Computed values

When atomic H coadsorbed with 13.9 preadsorbed F atoms per nm² on Rh(111) (1.01 nm² surface supercell) is calculated with RPBE//rev-vdW-DF2 (remark: the same calculation in rev-vdW-DF2 missed its lab check on clean surfaces; an adsorbed atom has sunk below the surface), the H2(g)-referenced formation energy is 0.51 eV and the change in adsorbate binding energy from the clean surface (positive = weakened, negative = strengthened) is 0.88 eV. We ran HSE06 on a-InGaZnO4 + 1 H2O (incorporated molecularly or as 2 OH) (mean over sites beside voids, Fermi level at the conduction band minimum, against water vapour) (remark: a learned potential made the glass; not checked against measurements, and a related check on crystals missed; without dispersion) and found that its formation energy (charge 0, as two hydroxyls) is -0.83 eV and its formation energy (charge 0, as a whole molecule) is -0.49 eV.